[r2SCAN meta-GGA] oxygen-vacancy–nitrogen complex near the interface of an amorphous Al2O3 film on amorphous InGa3Zn2O8, 0.8 Å from interface 2 on the amorphous InGa3Zn2O8 side (remark: one site in one model; the glass itself may hold the carrier; includes a wider rearrangement of the stack; the same calculation in HSE06 missed its lab check): +4/+3 trap level above the valence band edge of amorphous InGa3Zn2O8 = 0.32 eV, +3/+1 trap level above the valence band edge of amorphous InGa3Zn2O8 = 0.49 eV
[r2SCAN meta-GGA] oxygen vacancy (V_O) close to the interface between amorphous HfO2 and amorphous InGa3Zn2O8, at a depth of 4.1 Å in amorphous InGa3Zn2O8 from interface 1, with 1 Ga and 2 In nearest neighbors (remark: one site in one model; one charge is only metastable; the glass itself may hold the carrier; a nearby site is lower; a lower structure may be missing; the same calculation in HSE06 missed its lab check): +2/+1 trap level above the valence band edge of amorphous InGa3Zn2O8 = 1.82 eV, +2/0 trap level above the valence band edge of amorphous InGa3Zn2O8 = 1.83 eV